DFT results

| compound | symmetry | system | theory | remark | result |
|---|---|---|---|---|---|
| OH/H-terminated GaN(101̄0) (one OH per surface Ga, one H per surface N) | - | etch step *Ga + *OH + HF(g) + NH3(g) → *Ga-F + H2O(g) + NH3(g) (HF turning OH into H2O, with NH3 as the proton's relay), 0.99 nm² slab model | r2SCAN+rVV10 | - | ZPVE correction to ΔE_coads of the two molecules in the pre-reaction state 0.17 eV; ΔZPE of reaction (isolated reactants to isolated products) 0.00 eV |
| amorphous ternary oxide containing gallium and zinc in a mole ratio of 1 to 5 | - | Zn atom (bonded to 4 O; 2.47 Å from the defect) at an O vacancy holding two H (charge +2; as one H on metal and a hydroxyl; the missing O was bonded to 4 Zn; nearest metals Zn at 1.9 Å, Zn at 2.0 Å, Zn at 2.4 Å, Zn at 2.7 Å and Zn at 3.5 Å) | DFT (r2SCAN) | not checked against measurements; a learned potential made the glass; without the cell's charged background, about 0.2 eV higher per unit of positive charge; with the core hole its sign may differ | Zn 1s binding energy shift without final-state effects, relative to the Zn average in the defect-free film 0.61 eV; initial-state contribution to the Zn 1s binding energy shift, referenced to the same atom with no defect present 0.11 eV |
| rearranged form of amorphous Al2O3 with F | - | recoil ejection of F from the surface, kick along the outward normal to the F atom, which has 2 F-Al bonds to the surface and lies 1.58 Å below the highest atom, 1.11 nm² cell at 0 K | DFT (r2SCAN) | a learned potential made the glass; on a coarse k-mesh that may miss the band edges | calculated pre-recoil slab bandgap 4.74 eV |
| 4H-SiC | - | interstitial O neighboring Al substituting for Si, 4H polytype, charge +1, Cs symmetry, local vibrational mode: the 2nd highest of 4, mostly of atoms other than the defect's O and Al | DFT (r2SCAN) | may lie within the host's longitudinal optical band | kinetic energy distribution (KED) fraction for one carbon atom 1.33 Å from the defect's oxygen 0.69; fractional contribution of a nearby silicon atom to the kinetic energy of the mode (greater of 2 such contributions) 0.10; mode kinetic energy fraction on the smaller contributor of 2 nearby Si atoms 0.10 |
| InAl3P4 | P-43m | C on In's site, an ordered alloy | DFT (r2SCAN) | - | nearest-neighbor C-P distance (charge state +1) 1.98 Å; C off-site displacement, q = +1 0.02 Å; nearest-neighbor C-P distance (charge state 0) 1.90 Å; C off-site displacement, q = 0 0.44 Å; nearest-neighbor C-P distance (charge state -1) 1.83 Å; C off-site displacement, q = -1 0.86 Å |
| hydroxylated monoclinic ZrO2(-111), with 4.5 bridging OH per nm² | - | reaction O-H* + Zr(MeCp)2Me(OMe) → O-Zr(MeCp)2Me* + MeOH (first ligand exchange), 1.33 nm² cell | HSE06-D3(BJ)//r2SCAN+rVV10 | r2SCAN+rVV10 missed its lab check on barriers; a higher saddle may lie on the way | activation energy from the adsorbed state 0.69 eV; saddle-point energy relative to the reactant asymptote -1.36 eV; Ea,rev (from adsorbed products) 0.24 eV; overall activation energy (maximum energy increase from any state to any later state, including desorption) 0.70 eV |
| amorphous ternary oxide containing indium and zinc in a mole ratio of 1 to 2 | - | In atom (bonded to 5 O; 3.18 Å from the defect) at an O vacancy holding two H (charge +2; as one H on metal and a hydroxyl; the missing O was bonded to 2 In and 1 Zn; nearest metals Zn at 1.9 Å, In at 2.0 Å, In at 2.0 Å, In at 3.2 Å and Zn at 3.9 Å) | DFT (r2SCAN) | such values missed their lab check, which had only other elements; a learned potential made the glass | ¹¹⁵In quadrupolar coupling constant C_Q -186 MHz; EFG tensor asymmetry 0.36 |
| wurtzite-type Al₀.₆₇Sc₀.₃₃N(0001) capacitor with Ti-terminated TiN(111) electrodes at zero bias | - | 8 cation planes thick, ordered alloy with zigzag chains of the rarer cation, rock-salt TiN strained to fit the film, abrupt single-domain model, with Sc in place of all the outermost cations at its top interface, polarized toward the top interface, planes counted from the interface that the polarization points away from | r2SCAN+rVV10 | not checked against measurements; the electrode is strained by up to 5.6% | out-of-plane polar cation–anion displacement δz in cation plane 1 0.62 Å; out-of-plane polar cation–anion displacement δz in cation plane 2 0.51 Å; out-of-plane polar cation–anion displacement δz in cation plane 3 0.52 Å; out-of-plane polar cation–anion displacement δz in cation plane 4 0.53 Å; out-of-plane polar cation–anion displacement δz in cation plane 5 0.53 Å; out-of-plane polar cation–anion displacement δz in cation plane 6 0.51 Å |
| Si2Ga-coordinated O replacing an N dangling-bond atom near the Si₃N₄/GaN interface on the polar faces of GaN | - | GaN(0001)/a-Si₃N₄, Ga face, interface 1, distance 1.1 Å into a-Si₃N₄ | DFT (r2SCAN) | one site in one model; shallow levels aren't counted | charge state stable throughout the band gap of GaN 0.00 e |
| zircon-type HfSiO₄ | - | interstitial H neighboring F substituting for O, charge +1, spin 1/2, about C1 symmetry, nucleus: H with 2 O at 1.82 to 2.06 Å, 1 Si at 1.98 Å and 1 F at 2.01 Å, part of the defect and with the most spin | hybrid DFT (HSE06) | this charge is never the stable one | ¹H isotropic hyperfine coupling constant 1224 MHz; electron–nuclear dipolar coupling A_dip of ¹H (A∥ = A_iso + 2A_dip) 4.96 MHz; ∫(ρ↑ − ρ↓) dV over the atom's Voronoi cell 0.634 electrons; l = 0 projected spin population in the atom's PAW sphere 0.322 electrons; p-orbital spin population in the atom's PAW sphere 0.002 electrons |
| amorphous ternary oxide containing indium and zinc in a mole ratio of 2 to 1 | - | O atom (bonded to 2 In and 1 Zn; 3.01 Å from the defect) at an O vacancy (charge 0; the missing O was bonded to 3 In; nearest metals In at 1.6 Å, In at 2.0 Å, In at 2.4 Å, Zn at 3.1 Å and In at 3.5 Å) | DFT (r2SCAN) | not checked against measurements; a learned potential made the glass; with the core hole its sign may differ | O 1s binding energy shift without final-state effects, relative to the O average in the defect-free film -0.26 eV; initial-state contribution to the O 1s binding energy shift, referenced to the same atom with no defect present 0.34 eV |
| CN adsorbate on Al/Cu-terminated θ-phase CuAl₂(101) | - | - | optB88-vdW//rev-vdW-DF2 | the same calculation in rev-vdW-DF2 missed its lab check | energy of formation from CH₄(g), NH₃(g) and H₂(g) 2.24 eV |